| Crystal | Theory | Remark | log10(k<sub>f</sub>/s⁻¹) at 200 °C | log10(k<sub>f</sub>/s⁻¹) at 300 °C | log10(k<sub>f</sub>/s⁻¹) at 400 °C | log10 of the reverse rate constant in s⁻¹ at 300 °C, per site at unit coverages |
|---|---|---|---|---|---|---|
| the reaction BBB* → B2* + B* on Mo(110) | harmonic transition-state theory on r2SCAN+rVV10//rev-vdW-DF2 | the same calculation in rev-vdW-DF2 missed its lab check on barriers; a much lower path may exist | 0.1 | 2.4 | 4.0 | 8.1 |